{"compound": "SnSiGe2", "space_group": "Pm, No. 6", "system": "[010] axis strained uniaxially by -1%", "method": "PET-OMAD-S (machine-learned potential)", "total energy per atom referenced to zero strain [meV atom⁻¹]": 0.633, "stress along the uniaxial loading direction (positive for tension) [GPa]": -0.827}
{"compound": "CuHg2InTe4", "space_group": "Cm, No. 8", "system": "biaxial ε_∥ = +2.4%, (010) plane", "method": "r2SCAN", "maximum first-shell bond length around mercury [Å]": 2.916, "(010) out-of-plane strain [%]": -1.946}